First-principles data

r2SCAN+rVV10//rev-vdW-DF2 gives the reaction HF* → F* + H* on Si-terminated MnP-type RhSi(011) (axes b < a < c) precovered with 17.7 F per nm² (1.58 nm² cell) (remark: the same calculation in rev-vdW-DF2 missed its lab check on clean surfaces' barriers; the layer has a lower arrangement that the search missed; the surface itself rearranges; the layer rearranges into a lower form than its reference; may include a further rebuilding of the surface; the clean surface was searched harder than the layer; only an estimate, as no saddle converged; a reactant or product has no intact minimum) a transition-state destabilization relative to the clean surface, both energies referenced to the gas (positive = less stable) of 0.99 eV. rev-vdW-DF2 gives the reaction H2* → 2 H* on Mo(110) precovered with 1.7 PhMe per nm² (1.75 nm² cell) (remark: this method missed its lab check on clean surfaces' barriers; the search may have missed a lower arrangement of the layer; the clean surface's cell may differ in width) a transition-state destabilization relative to the clean surface, both energies referenced to the gas (positive = less stable) of 0.02 eV.